First-principles data

compound; space group; case; method; remark; E_form [eV]
monoclinic lithium indium pyrophosphate; P21; neutral oxygen vacancy defect (site 2 of 7), relative to the pure elements, supercell of 44 atoms; r2SCAN+rVV10; -; 4.60
In2GaSb3; P21; neutral In vacancy (site 2 of 2), 24-atom cell, from the pure elements; DFT-HSE06; doubtful: it includes the strain energy of another functional's geometry; 3.14
orthorhombic V3GaN; Cmcm; neutral vanadium vacancy defect (site 2 of 2), relative to the pure elements, supercell of 30 atoms; DFT-r2SCAN; -; 2.01
tetragonal Ta3V4Sn; P4/mmm; neutral antisite vanadium on the tantalum sublattice (site 1 of 3), relative to the pure elements, supercell of 32 atoms; r2SCAN+D3(BJ)+SOC; -; 0.19
monoclinic LaScGe2O7; C2; neutral oxygen interstitial, relative to the pure elements, supercell of 33 atoms; MACE-MPA-0 (machine-learned potential); -; 1.21
rhombohedral RbYIn2Cl6; R3; neutral interstitial hydrogen atom, relative to the pure elements, supercell of 30 atoms; SCAN+rVV10; doubtful: it includes the strain energy of another functional's geometry; 1.51
triclinic InAl2As3; P1; neutral arsenic vacancy defect (site 4 of 6), relative to the pure elements, supercell of 24 atoms; DFT-r2SCAN; -; 2.97
tetragonal CrTiZrN3; I4mm; neutral nitrogen vacancy defect (next to 4 Cr, 1 Ti and 1 Zr), relative to the pure elements, supercell of 30 atoms; PET-OMat-S (machine-learned potential); -; 1.67